Simulation summary

La3CAs (space group Pm-3m, No. 221), in the unit cell of La3CSb by DFT-PBEsol => calculated E_gap 0.00 eV
CaAg2GaGe (space group I4mm) by DFT-r2SCAN => bulk elastic modulus 71 GPa